DFT results

Ga2AlB3As6 (P1), P substituting for As (site 5 of 6), 1 in 24; PBEsol0; calculated widest gap near the Fermi level 1.831 eV; calculated gap between filled and empty levels 1.831 eV